First-principles data

rev-vdW-DF2 gives CH₂CHCHC(a) → CHCHCHC(a) + H(a) on RuAl(110)-Al/Ru (remark: this method missed its lab check) an energy barrier for the surface reaction from the adsorbed initial state of 0.33 eV.